{"formula": "O on N's site with added H near the interface of Si3N4 on the polar faces of GaN", "case": "interface 1 (Si3N4 on Ga-polar GaN(0001)), 3.9 Å into the GaN", "xc": "TASK", "remark": "one site in one model; shallow levels aren't counted", "stable charge with the Fermi level at the VBM of GaN [e]": 2, "stable charge with the Fermi level at the CBM of GaN [e]": 0.00}
{"formula": "SiC", "sg": "P6_3mc", "case": "Si in an interstitial site at the C core of the sessile vacancy-type Frank partial, 4H polytype, b = 1/4[0001], u = ⟨11-20⟩, stacking-fault plane (0001), lowest-energy core model found, linear defect density 1 per 12.3 Å", "xc": "HSE06 on r²SCAN geometries", "remark": "the same calculation in r2SCAN missed its lab check in Si; may include the metastable core's own relaxation", "binding energy to the dislocation (positive if they attract, Fermi level 0.74 eV above the valence band) [eV]": 6.60, "binding energy to the dislocation (positive if they attract, Fermi level 2.27 eV above the valence band) [eV]": 8.24}
{"formula": "Co", "sg": "P63/mmc", "case": "close-packed steps (A and B in turn) on the (0001) surface, unreconstructed, one layer high", "xc": "RPBE on rescaled PBEsol geometries", "remark": "the same calculation in r2SCAN+rVV10 missed its lab check", "step formation energy per length (extrapolated to an isolated step from terraces 4.3 to 10.6 Å wide) [meV/Å]": 156.1}
{"formula": "amorphous Ga-Zn-O with Ga:Zn = 5:1", "case": "O atom (neighbours Ga at 1.87 Å (which has 5 O), Ga at 1.93 Å (5 O), Ga at 1.95 Å (5 O)), non-defective cell, melt-quench realization 3, spectrum broadened by 1 eV, photon energies calibrated using the experimental ZnO peak", "xc": "r²SCAN with half a core hole", "remark": "not checked against measurements; a learned potential made the glass", "peak cross-section of the O K-edge absorption (1st of 5 peaks) [Mb]": 1.11, "peak cross-section of the O K-edge absorption (2nd of 5 peaks) [Mb]": 0.81, "peak cross-section of the O K-edge absorption (3rd of 5 peaks) [Mb]": 0.80, "peak cross-section of the O K-edge absorption (4th of 5 peaks) [Mb]": 0.78, "peak cross-section of the O K-edge absorption (5th of 5 peaks) [Mb]": 0.50}
{"formula": "O-site N with added F close to the a-SiO2/a-InGaZnO4 interface", "case": "3.0 Å into the a-InGaZnO4 from interface 1", "xc": "DFT (r2SCAN)", "remark": "one site in one model; one charge is only metastable; the glass itself may hold the carrier; includes a wider rearrangement of the stack; its depth differs with its charge; the same calculation in HSE06 missed its lab check", "transition level above valence band of amorphous InGaZnO4 (+1/0) [eV]": 1.66, "transition level above valence band of amorphous InGaZnO4 (0/-1) [eV]": 1.60}
{"formula": "Zn-site-doped InGaZnO4 (R3m, Sr/(Sr + Zn) = 6.25 at.%, N_Sr = 7.7×10²⁰ cm⁻³)", "case": "host crystal with unmixed Ga and Zn layers at its undoped r2SCAN lattice constants, regularly spaced neutral dopants on sites with mirror symmetry only, without spin-orbit effects", "xc": "DFT (r2SCAN)", "remark": "not checked against measurements", "number of free carriers per dopant in the host's bands": 0.00}
{"formula": "CH3 adsorbed on (321)-oriented molybdenum after prior adsorption of 2.4 C₅H₅ groups per nm²", "case": "periodic surface cell of 1.67 square nanometres", "xc": "r²SCAN+rVV10//rev-vdW-DF2", "remark": "the same calculation in rev-vdW-DF2 missed its lab check on clean surfaces; the layer has a lower arrangement that the search missed", "adsorption energy (negative if bound) [eV]": -2.40}
{"formula": "β-Si3N4", "sg": "P6_3/m", "case": "rhodium in an interstitial position (Rh_i), charge -3, atom: Si with 4 N at 1.82 to 1.93 Å and 1 Rh at 2.38 Å, 2.4 Å from the defect", "xc": "PBEsol ΔSCF on r²SCAN geometries", "remark": "such values missed their lab check; metastable, as the same atoms form a lower defect; the frozen core may make Si's shifts 10 to 20% too large", "core-level Si 2p binding-energy shift (relative to the perfect crystal) [eV]": -2.26}
{"formula": "wurtzite GaN", "sg": "P63mc", "case": "B on Ga's site next to Mn on Ga's site, charge +1, spin 3/2, about C1 symmetry, nucleus: Ga with 4 N at 1.93 to 2.00 Å, 3.11 Å from the atom with the most spin", "xc": "hybrid DFT (HSE06)", "remark": "the isotropic part lacks core polarization", "principal ⁶⁹Ga hyperfine value (smallest in size) [MHz]": 18.7, "principal ⁶⁹Ga hyperfine value (middle in size) [MHz]": 19.2, "principal ⁶⁹Ga hyperfine value (largest in size) [MHz]": 23.0}
{"formula": "Mn occupying Ni sites at a symmetric tilt boundary in CsCl-type NiAl (Σ = 5, boundary plane (210), tilt axis [001])", "case": "GB solute coverage = 1.36 atoms nm⁻²", "xc": "DFT (PBEsol)", "magnetic moment of the Mn solute [μB]": 2.94}
{"formula": "TaSi2", "sg": "P6222", "case": "Re migration by the interstitial mechanism", "xc": "PBEsol on r²SCAN geometries", "remark": "not checked against measurements", "migration barrier (in all three dimensions) [eV]": 1.65, "solution energy at the highest saddle (against bulk Re) [eV]": 6.04}
{"formula": "otherwise H-covered Al0.5Ga0.5N(0001)", "case": "reaction NH2* + H* → NH3(g) (recombinative desorption) at two neighbouring top atoms (Ga-NH2 and Ga-H), 3/4 of top-layer atoms capped by H, 1.02 nm² supercell", "xc": "r²SCAN+rVV10", "remark": "one random arrangement of the alloy; the surface rearranged as it relaxed", "change in the cell's outward dipole (at the transition state, from the surface before the step) [e Å]": -0.01, "change in the cell's outward dipole (after the step, with any gaseous product gone, from the surface before the step) [e Å]": -0.29}
{"formula": "gaseous Ru(NH2)(hfac)(CO)2⁺", "case": "doublet, cation of: amidodicarbonyl(hexafluoroacetylacetonato)ruthenium", "xc": "ωB97X-D3(BJ)", "Hirshfeld charge on the Ru atom [e]": 0.59, "Hirshfeld charge on the amido ligand [e]": 0.17, "Hirshfeld charge on the hexafluoroacetylacetonato ligand [e]": -0.08, "least positive Hirshfeld charge on one carbonyl ligand [e]": 0.15, "most positive Hirshfeld charge on one carbonyl ligand [e]": 0.17, "Hirshfeld spin population on the Ru atom": 0.29}
{"formula": "amorphous In-Ga-Zn oxide (In:Ga:Zn = 1:3:2)", "case": "O atom (bonded to 2 Ga and 1 Zn at 1.91 to 2.01 Å), defect-free, quenched sample 8", "xc": "DFT (r2SCAN)", "remark": "such values missed their lab check; a learned potential made the glass", "quadrupole coupling C_Q of ¹⁷O [MHz]": 3.57, "field-gradient asymmetry η": 0.82}
{"formula": "second transition state in the aqueous cleavage of the Si-Si bond of SiF3-Si(SiH3)2GeH3 (a cluster model of SiGe) by F⁻", "case": "3 further explicit waters, etchant at 1 mol/L, associative path; at this point: Si-O forms", "xc": "ωB97M-V/SMD//B3LYP-D4", "Si-Si Wiberg bond order (bond to the leaving group)": 0.83, "intrinsic atomic orbital charge on the central Si [e]": 1.72, "intrinsic atomic orbital charge on the leaving Si [e]": -0.22, "Si-O Wiberg bond order (forming bond)": 0.11}
{"formula": "hydrogenated amorphous silicon, with 10% H (modelled as H12Si108)", "case": "reaction Si-H + CH3OH → Si-OCH3 + H2 of one molecule with one Si-H bond, at one 1.5 Å bond picked as typical, with the attacked Si bonded to H at 1.50, Si at 2.33, Si at 2.35 and Si at 2.48 Å, and the leaving H to 1 Si", "xc": "r²SCAN+rVV10", "remark": "a learned potential made the glass; other bonds change too; some cells of the glass have a lower form; the highest of 2 saddles", "zero-point correction to the transition-state energy (relative to the free gas and the empty glass) [eV]": 0.00}
{"formula": "[Au(C2H4NO2)(OH)]⁻ dissolved in water", "case": "linear, singlet, ligand bound by 1 amine N; ligand, in any protonation state: glycinate", "xc": "B3LYP-D4/C-PCM with 12 explicit outer waters", "mean bond length from Au to the ligand's amine N [Å]": 2.062, "mean bond length from Au to hydroxide [Å]": 2.034, "number of hydrogen bonds donated to the outer waters": 2, "number of hydrogen bonds accepted from the outer waters": 8}
{"formula": "cyclo[C(CH3)(SiI)CHCHCHCH]* splitting into (MeCp)* and SiI* on ScSi(010) (Sc/Si termination, axes c < a < b)", "xc": "harmonic transition-state theory on r²SCAN+rVV10//rev-vdW-DF2", "remark": "the same calculation in rev-vdW-DF2 missed its lab check on barriers; the path may rise further; the barrier may be far too high, as the path may not begin at the reactant's lowest pose; only an estimate, as no saddle converged; further bonds break past the saddle", "log10 of the forward rate constant in s⁻¹ (200 °C)": 3.1, "log10 of the forward rate constant in s⁻¹ (300 °C)": 4.8, "log10 of the forward rate constant in s⁻¹ (400 °C)": 6.1, "log10 of the backward rate constant in s⁻¹ (300 °C, per site at unit coverages)": -23.5}
{"formula": "rock salt GaN with Li on 4.17% of the cation sites and Nb on 4.17% of the cation sites", "case": "stress-free, one quasi-random Ga44Li2Nb2N48 cell", "xc": "r²SCAN+rVV10", "remark": "this method missed its lab check", "energy relative to the wurtzite phase [meV per formula unit]": 740.3}
{"formula": "bilayer of MoSiGeN4 (N-Si-N-Mo-N-Ge-N from the bottom) on MoSiGeN4 (N-Ge-N-Mo-N-Si-N from the bottom) sliding from AbBcBbA BcCaCcB to AbBcBbA CaAbAaC stacking", "case": "stacking written from the bottom layer up, anion sites capitalized", "xc": "r²SCAN+rVV10", "remark": "not checked against measurements", "sliding barrier per area [meV/Å²]": 1.912, "peak interlayer shear stress [MPa]": 562, "2D elastic constant C11 of one layer [N/m]": 524.8, "2D elastic constant C12 of one layer [N/m]": 157.8}
{"formula": "Zn on Al's site near the interface of amorphous Al2O3 on amorphous InGa3Zn2O8", "case": "2.0 Å into the amorphous Al2O3 from interface 2, at a site bonded to 4 O, Fermi level at the VBM of amorphous InGa3Zn2O8, against hcp Zn and fcc Al", "xc": "DFT (r2SCAN)", "remark": "one site in one model; not converged with the cell's size; not checked against measurements", "formation energy (charge +1) [eV]": 5.01}
{"formula": "zinc-blende InSb", "sg": "F-43m", "case": "Pd on In's site", "xc": "DD-RSH-CAM", "remark": "this charge state isn't settled", "distance from the Pd atom to its nearest neighbour, Sb (charge -1) [Å]": 2.58, "displacement of the Pd atom from the lattice site (charge -1) [Å]": 0.05}
{"formula": "amorphous In-Zn-O with In:Zn = 1:2", "case": "O atom (bonded to 2 In and 2 Zn; 3.26 Å from the defect) at an O vacancy (charge 0; the missing O was bonded to 2 In and 2 Zn; nearest metals Zn at 2.1 Å, Zn at 2.2 Å, In at 2.3 Å, In at 2.6 Å and Zn at 3.3 Å)", "xc": "LAK on r²SCAN geometries", "remark": "such values missed their lab check; a learned potential made the glass", "quadrupole coupling C_Q of ¹⁷O [MHz]": 1.03}
{"formula": "ordered Hf0.5Zr0.5O2", "sg": "Pc", "case": "complex of a nitrogen-for-oxygen substitution and an aluminum-for-zirconium substitution (N_O–Al_Zr), polar orthorhombic phase, Hf and Zr in alternate (001) planes, charge +1, spin 1/2, on the O site with 1 Hf and 2 Zr at a mean 2.11 Å, about C1 symmetry, nucleus: Hf with 7 O at 2.05 to 2.27 Å, 3.06 Å from the atom with the most spin", "xc": "r²SCAN on HSE06 geometries", "remark": "the isotropic part lacks core polarization", "isotropic ¹⁷⁷Hf hyperfine coupling a [MHz]": 29.3, "axial ¹⁷⁷Hf hyperfine coupling b (A∥ = a + 2b) [MHz]": 2.21}
{"formula": "freestanding (101)-oriented ZrO2 thin film 5 cation layers thick, cut from the ferroelectric orthorhombic Pca2_1 phase", "case": "bulk P ∥ c, clean slab", "xc": "LDA on r²SCAN+rVV10 geometries", "remark": "not checked against measurements", "energy of the crystal that it was cut from relative to the bulk monoclinic (P21/c) phase [meV per cation]": 40.1}
{"formula": "HfB2", "sg": "P6/mmm", "case": "V_Hf–O complex, O adjacent to 1 B, relative to the defect-free crystal and gas-phase O2, pure Hf as reservoir for the removed Hf", "xc": "DFT (r2SCAN)", "remark": "not checked against measurements", "solution energy (without zero-point energy) [eV]": 4.79, "solution energy (with zero-point energy) [eV]": 4.84}
{"formula": "Sb interstitial in a-TiSi", "case": "inserted into the largest voids, then relaxed, average over sites", "xc": "PBEsol on r²SCAN geometries", "remark": "not checked against measurements; a learned potential made the glass", "solution energy (against bulk Sb) [eV]": 1.00}
{"formula": "OH-terminated α-cristobalite SiO2(101) with 4.9 single Si-OH groups per nm²", "case": "band of the symmetric Si-C stretch of CH3 bonded to Si (mixed with the symmetric Si-O stretch of O bonded to two Si; one mode per cell) at the reacting site before the step O-SiMe3* + ZnEt2 → O-ZnEt* + SiMe3Et (earlier: SiMe3(NMe2) binds at O-H and loses NMe2 as HNMe2), slab model with a cell area of 1.6 nm²", "xc": "r²SCAN+rVV10", "remark": "such values missed their lab check in r2SCAN+rVV10; less sure, as it couples to atoms that were held", "harmonic wavenumber [cm-1]": 600, "harmonic wavenumber with D in place of H [cm-1]": 545}
{"formula": "the aqueous cleavage of the Ge-Si bond of Ge(SiH3)2(OH)-SiH3 (a cluster model of SiGe) by HF2⁻ with NH4⁺", "case": "3 further explicit waters, etchant at 1 mol/L, its parts already together, direct path with no adduct", "xc": "ωB97M-V/C-PCM//B3LYP-D4", "remark": "this method missed its lab check; ωB97M-V's barriers for Ge and SiGe are far above those from measured etch rates", "Gibbs energy barrier at 25 °C (largest rise from the reactants or any minimum reached first) [kJ/mol]": 156.9, "log10 of the Eyring rate per bond in s⁻¹ (25 °C, 1 mol/L of preassociated etchant)": -14.7}
{"formula": "H diffusion along the Σ5 (001) twist grain boundary in fcc Cu", "xc": "DFT (r2SCAN)", "remark": "this method missed its lab check", "energy of the substitutional H above the most stable state of H there [eV]": 0.61, "energy of the interstitial H above the most stable state of H there [eV]": 0.00}
{"formula": "amorphous Ga-Zn oxide (Ga:Zn = 1:1)", "case": "O atom (bonded to 1 Ga and 3 Zn at 1.82 to 2.06 Å), defect-free, quenched sample 8", "xc": "HSE06 on r²SCAN geometries", "remark": "such values missed their lab check; a learned potential made the glass", "quadrupole coupling C_Q of ¹⁷O [MHz]": -3.36}
{"formula": "zinc-blende SiGe", "sg": "F-43m", "case": "Fe on Si's site, an ordered alloy, in its lowest form at each charge", "xc": "DD-r²SCAN", "remark": "the spin is unsure; not checked against measurements", "transition level above valence band (0/-1) [eV]": 0.23, "pressure coefficient of the transition level's height above the valence band (0/-1) [meV/GPa]": 4, "pressure coefficient of the transition level's depth below the conduction band (0/-1) [meV/GPa]": -21}